DFT results

crystal  space group  case  experiment  theory  remark  result
LuOPV  Pmma  in the unit cell of LuVAsO  -  PBEsol  -  bulk modulus K 85 GPa
InBO3  R-3c  on the lattice of FeBO3  -  TPSS  -  m_e* 0.50 m_0
Bi₂O₆W  Aea2  (100)-plane biaxial strain: -2%  -  GLLB-SC  -  calculated minimum direct energy gap 3.464 eV
In₂O₃  C2/m  at 15 gigapascals  In2O3 (cubic, Ia-3) at ambient pressure: electron mass 0.3 m_e  SCAN+rVV10  -  m_e* 0.18 m_0
BiScZr  I4/mmm  (110)-plane biaxial strain: -4.5%  -  PBEsol  -  cell volume per atom 21.9 Å^3/atom
MoNbS₄  Pmmn  -  -  HISS  -  calculated bandgap energy 0.00 eV
Ti4Si3Ge  P2/m  +3% uniaxial strain along [100]  -  r2SCAN  -  cell volume per atom 15.1 Å^3/atom
SnGeSi4C4  Cm  at 6 GPa  -  r2SCAN  -  cell volume per atom 12.6 Å^3/atom
NbO₄V  Pmc2₁  -  -  LDA  -  magnetization M 0.34 μ_B/atom
Au₄Sb₂Sr  R3̄m  -  -  HSE06  -  density of states N(E) averaged over approximately E_F ± 0.2 eV 0.168 states/eV per atom
ordered Zr₀.₂₅Ti₀.₇₅Se₂  R3̄m  -  -  LDA  -  density of states N(E) averaged over approximately E_F ± 0.4 eV 0.316 states/eV per atom
NbWAl2Rh2  Imm2  -  -  r2SCAN  -  density of states N(E) averaged over approximately E_F ± 0.2 eV 0.814 states/eV per atom
C₅N₄  R3c  at 2 gigapascals  -  HSE06+D3  -  calculated minimum direct energy gap 7.235 eV
Sc4RuPd2Zn  R-3m  -  -  mBEEF  -  density of states N(E) averaged over approximately E_F ± 0.2 eV 0.536 states/eV per atom
CdO₆Pb₅  -  free-standing 2D crystal  -  LDA  -  electron affinity χ 2.09 eV
BiCl₅La₂Na₂  I4/mmm  -  -  r2SCAN+D3(BJ)  -  formation energy per atom -1.97 eV per atom
CoNi₃Pt₄  I4/mmm  -  -  MS0  doubtful: it includes the strain energy of another functional's geometry  formation energy per atom -0.23 eV per atom
Rh3Au  Cmmm  -  -  r2SCAN  -  density 14.30 g/cm³; mean NN distance 2.743 Å; a 5.512 Å; b-axis lattice constant 7.714 Å; length of lattice vector c 2.761 Å; ⟨d_NN⟩ (Rh site, 12-fold coordination) 2.748 Å
CuF₆Zr  I4/m  -  -  r2SCAN+D3(BJ)  -  magnetization M 0.12 μ_B/atom
MgSc2SnO  P4/mmm  -  -  HSE06  -  density of states N(E) averaged over approximately E_F ± 0.2 eV 0.413 states/eV per atom
V3MnAl2C2  P3m1  -  -  r2SCAN  -  magnetization M 0.35 μ_B/atom
AlCo₄Ru₃  Cm  -  -  TM  -  magnetization M 0.68 μ_B/atom
Cd₄S₄SeZn  R3m  -  -  Stillinger-Weber (force field)  -  lowest optical phonon frequency at Γ (imaginary shown as negative) 51.88 cm^-1
TlSe-type In₀.₅Ga₀.₅Se  -  +1.6% axial strain in the [110] direction  -  BEEF-vdW  -  cell volume per atom 28.0 Å^3/atom
La₂LuO₉Y₃  P3m1  -  -  HSEsol  -  calculated minimum direct energy gap 5.425 eV
Pb₃S₂Sn₃Te₄  Pm  +1% axial strain in the [100] direction  -  HSE06  -  a 7.744 Å; b-axis lattice constant 4.408 Å; length of lattice vector c 10.99 Å; density 6.870 g/cm³; mean NN distance 2.909 Å; minimum distance from Sn to its nearest neighbors 2.677 Å
CGeSi₆Sn₄  P1  -  -  r2SCAN  -  cell volume per atom 22.5 Å^3/atom
NaLu2NbO6  R3  R3 order with 100% unlike pairs  -  PBEsol  -  cell volume per atom 13.1 Å^3/atom
Sr2Pt6Sn  C2/m  -  -  PET-OMat-S (machine-learned potential)  without LO-TO splitting  highest Γ-point phonon frequency 215 cm^-1
cubic InP  F4̄3m  +4.5% [001]/[110] shear strain  unstrained InP (F-43m): electron mass 0.077 m_e (at Γ)  TASK  -  m_e* 0.11 m_0
CsLaS2  P63/mmc  -  -  PBEsol  -  formation energy per atom -1.92 eV per atom
CsRbCu4Cl4I2  Pm  -  -  HSE06  -  calculated bandgap energy 3.45 eV